Computed values

Compound, Symmetry, Case, Theory, Remark, a-axis residual resistivity per atomic percent in the dilute limit [μΩ cm per at.%]
niobium trialuminide, I4/mmm, "off-center H_Al, the 4d Al site, D022 structure", r²SCAN + defect scattering theory, "not checked against measurements; only the initial slope, as a whole at.% may add far less; another form may be the real one; another form has nearly the same energy", 38.9